First-principles data

Within PBEsol, a (010)-oriented surface of vanadium niobium oxide VNbO₄ in P2₁/c, #14 (thickness t = 4.7 Å) is found to have an electron affinity χ of 5.0 eV.